DFT results

1. tetragonal MnNb$_2$Pd (P4/mmm, no. 123), $\mathrm{Co_{Pd}}$ center, 1 in 8: r2SCAN+rVV10 substitution energy 1.30 eV
2. tetragonal AlPd$_5$Zn$_4$ (P4/mmm, no. 123), (110) face, 8.8 Å film: DFT-r2SCAN (remark: doubtful) density of states within about 0.2 eV of the Fermi level 0.287 states/eV per atom
3. MgPtO3 (R3c), (11-20) surface, 10.3 Å film: DFT-PBEsol ionization energy 6.04 eV
4. BaSr2AlO4F (I4/mcm), In substituting for Sr, 1 in 8: DFT-PBEsol substitution energy 4.99 eV
5. PbBrI (R-3m), neutral Br interstitial, 24-atom cell: r2SCAN+rVV10 net spin moment of the cell 1 μB, largest spin moment on one atom 0.252 μB
6. CaO3 (Aea2): MACE-MPA-0 (machine-learned potential) volume 12.5 Å³ per atom
7. Ca2Zn3Al (Cm), (010) surface, 4.5 Å film: SOGGA (remark: doubtful: it includes the strain energy of another functional's geometry) surface energy 1.05 J/m²
8. cubic BiTi$_6$Zn (Pm-3, no. 200), $\mathrm{Pb_{Bi}}$ center, 1 in 4: DFT-HSE06 substitution energy 0.16 eV